At the DFT-r2SCAN level, the point defect Ti_Cd in cadmium silicon phosphide chalcopyrite (1 in 10) shows a substitution energy E_sub of -0.2 eV.